| Formula | System | Functional | Remark | Total electron-impact ionization cross section at 50 eV [Å²] | Total electron-impact ionization cross section at 70 eV [Å²] | Total electron-impact ionization cross section at 100 eV [Å²] | Total electron-impact ionization cross section at 200 eV [Å²] | Total electron-impact ionization cross section at 500 eV [Å²] | Total electron-impact ionization cross section at 1000 eV [Å²] |
|---|---|---|---|---|---|---|---|---|---|
| gaseous Rh(CO)(CNMe) | name: carbonyl(methyl isocyanide)rhodium | binary-encounter-Bethe (BEB) theory on G0W0 levels//ωB97X-D3(BJ) | not checked against measurements | 16.7 | 17.6 | 17.3 | 14.1 | 8.47 | 5.19 |